Calculated properties

According to hybrid DFT (HSE06), interstitial H near the interface of amorphous Al2O3 on β-Ga2O3(-201) (distance to interface 2 = 1.2 Å, in a-Al2O3, CN(O) = 1 at q = +1, CN(Ga) = 1 at q = -1) (remark: one site in one model; a metastable level; this method missed its lab check; includes rebonding) has a vertical level above valence band of β-Ga2O3 (charge 0 to -1) of 4.44 eV, a relaxation energy after the vertical transition (charge 0 to -1) of 2.23 eV, a vertical level above valence band of β-Ga2O3 (charge -1 to 0) of 0.79 eV, a relaxation energy after the vertical transition (charge -1 to 0) of 1.42 eV and a mass-weighted displacement ΔQ between the charge states (0/-1) of 3.5 amu^½ Å.